First-principles data

Zn2SrSb2 (space group #164), under uniaxial strain of -1.5% in the [11-20] direction by SevenNet-l3i5 (machine-learned potential) -> energy relative to the unstrained structure 0.917 meV atom⁻¹, applied uniaxial stress (σ > 0 for tension) -0.701 GPa
CuNiTi2 (space group #11), +1.5% strain along [001], no Poisson relaxation by EAM (force field) -> energy relative to the unstrained structure 1.760 meV atom⁻¹, applied uniaxial stress (σ > 0 for tension) 2.539 GPa